Calculated properties

1. trigonal In2Al2PSb3 [P3m1]: r²SCAN (remark: without LO-TO splitting) highest optical phonon frequency at Γ 411 cm⁻¹
2. monoclinic BaZrAsPO8 [Cm], -2.4% biaxial strain in the (001) plane, other dimensions held: r²SCAN strain-induced change in total energy 9.287 meV per atom, half-trace of the in-plane stress tensor (compression negative) -4.137 GPa
3. Sc3IrRuTl [I4/mmm]: LDA atomic volume 17.7 Å³/atom
4. rhombohedral CsAuF6 (cesium hexafluoroaurate) [R-3], -1% biaxial strain in the (10-10) plane: vdW-DF-C09 atomic volume 15.5 Å³/atom